Calculated properties

Task: estimate the HSE result for Sr2PbB6S12 (space group Cc).
Answer: theoretical direct band gap 3.17 eV and theoretical band gap including spin-orbit coupling 2.84 eV

Task: estimate the HSE result for MgB2O4 (space group P21/c).
Answer: theoretical direct band gap 8.15 eV

Q: What does HSE give for Ca2Hg3Zn2F10 (space group P-1)?
A: The theoretical direct band gap is 3.34 eV.

Task: estimate the HSE result for Mn4SeS3 (space group P4/mmm).
Answer: theoretical direct band gap 2.75 eV